Simulation summary

Q: What does AM05 give for AlRuNi2C in P4/mmm, #123?
A: The formation energy is -0.22 eV/atom.

Task: estimate the rev-vdW-DF2 result for RbVOI4 in C2/m, #12.
Answer: magnetic moment 0.07 μB/atom